Simulation summary

Crystal; Space group; Case; Functional; Remark; Formation energy [eV]
Ge7Sn; P3m1, No. 156; Sn_{i}^{0}, 32-atom supercell, Ge-rich conditions; PBEsol; doubtful; 1.9
B1 yttrium(III) nitride; -; Li_{i}^{0}, 32-atom supercell, Y-rich conditions; MACE-MPA-0 (machine-learned potential); -; 2.2
CuTaO3; Cmcm, No. 63; V_{Cu}^{0}, 30-atom simulation cell, with respect to the elemental phases; PBE; -; 0.1
Al8As7Sb; Pm, No. 6; H_{i}^{0}, 32-atom simulation cell, with respect to the elemental phases; LDA; doubtful: it includes the strain energy of another functional's geometry; 1.5
CsKBr2; R-3m, No. 166; Cs_{K}^{0}, 28-atom simulation cell, with respect to the elemental phases; PBE+D3; -; -0.1
BaCuF4; Cmc2_1, No. 36; V_{F}^{0} (site 1 of 4), 24-atom simulation cell, with respect to the elemental phases; r2SCAN; doubtful: it includes the strain energy of another functional's geometry; 3.3
TlAlPAs; P3m1; neutral Tl vacancy, 36-atom cell, from the pure elements; PBE; doubtful: it includes the strain energy of another functional's geometry; 0.4
InSbSeTe2; R3m, No. 160; V_{Sb}^{0}, 35-atom simulation cell, with respect to the elemental phases; PBE+D3(BJ); -; 1.7
InGaS2; P-3m1, No. 164; In_{i}^{0}, biaxially strained by +0.75% in the (0001) plane, supercell of 32 atoms, pure-element chemical potentials; r²SCAN+D3(BJ); doubtful: it includes the strain energy of another functional's geometry; 2.0
Ge3N4; P31c; neutral N interstitial, 28-atom cell, Ge-rich; PW91; doubtful: it includes the strain energy of another functional's geometry; 3.9
Ru2RhNiAl4; Pmm2, No. 25; V_{Al}^{0} (next to 6 Al, 2 Rh and 6 Ru), 32-atom simulation cell, with respect to the elemental phases; PBEsol; -; 4.5
GeSiO4; C222_1, No. 20; O_{i}^{0}, 24-atom simulation cell, with respect to the elemental phases; PBEsol; -; 1.8
zinc-blende gallium monophosphide; F-43m, No. 216; Ga_{P}^{0}, 32-atom supercell, P-rich conditions; PBEsol; -; 3.5
TaNbC; P3m1, No. 156; Ta_{i}^{0}, 27-atom simulation cell, with respect to the elemental phases; PET-OMAD-S (machine-learned potential); -; 6.4
CSi3; P3m1; neutral Si vacancy (next to 1 C), 36-atom cell, Si-rich; PBEsol; -; -1.3
Sb2SeTe2; -; V_{Sb}^{0} (next to 6 Te) in a sheet, 35-atom simulation cell, with respect to the elemental phases; WC; doubtful: it includes the strain energy of another functional's geometry; 1.9
TiNbAl6; C2/m; neutral Al vacancy (next to 8 Al, 2 Nb and 2 Ti), 24-atom cell, from the pure elements; MACE-MPA-0 (machine-learned potential); -; 2.2
LiIrGa2; I4/mmm, No. 139; Ir_{Li}^{0}, biaxially strained by +1.5% in the (001) plane, supercell of 32 atoms, pure-element chemical potentials; PBEsol; -; 0.3
Ge11Si; P1; neutral Li interstitial, 36-atom cell, Si-rich; PBEsol; doubtful; 0.1
copper monoxide; P4_2/mmc, No. 131; V_{Cu}^{0}, 32-atom supercell, O-rich conditions; PBE; doubtful: it includes the strain energy of another functional's geometry; 0.3
YSc2In3N6; P3m1, No. 156; V_{In}^{0} (site 1 of 3), 36-atom simulation cell, with respect to the elemental phases; PBEsol; -; 4.9
SnSi4C5; Cm; neutral Si vacancy (site 4 of 4), 30-atom cell, from the pure elements; PBEsol; -; 8.2
WTaS3Se; P3m1, No. 156; S_{W}^{0}, 24-atom simulation cell, with respect to the elemental phases; PET-MAD-S 1.6 (machine-learned potential); doubtful: it includes the strain energy of another functional's geometry; 5.7
AlB2-type ZrB2; P6/mmm; neutral Zr vacancy, 24-atom cell, B-rich; SCAN; doubtful: it includes the strain energy of another functional's geometry; 2.8
lead disulfide; I4/mcm, No. 140; V_{S}^{0}, 24-atom supercell, S-rich conditions; PET-OMAD-S (machine-learned potential); -; 0.6
La4Sb3; I-43d; neutral Sb vacancy, 28-atom cell, La-rich; MACE-MPA-0 (machine-learned potential); -; 0.8
LiRhAl2; I4/mmm, No. 139; V_{Rh}^{0}, biaxially strained by +2% in the (001) plane, supercell of 32 atoms, pure-element chemical potentials; PBEsol; -; 3.2
NbTi3O8; Cmmm; neutral Ti vacancy (site 2 of 2), 24-atom cell, from the pure elements; SevenNet-l3i5 (machine-learned potential); -; 8.8
W3MoSi8; Cmmm, No. 65; V_{W}^{0} (site 2 of 2), 36-atom simulation cell, with respect to the elemental phases; r2SCAN; -; 3.4
lithium nitridoferrate(III); C2/c, No. 15; Li_{Fe}^{0}, 24-atom simulation cell, with respect to the elemental phases; revTPSS; doubtful: it includes the strain energy of another functional's geometry; -0.3
KBa4Sb3O; I4/mcm, No. 140; O_{i}^{0}, 36-atom simulation cell, with respect to the elemental phases; MACE-MPA-0 (machine-learned potential); -; -2.5
Si4GeC3; P-43m, No. 215; Ge_{i}^{0}, 32-atom simulation cell, with respect to the elemental phases; PET-OMAD-S (machine-learned potential); -; 3.2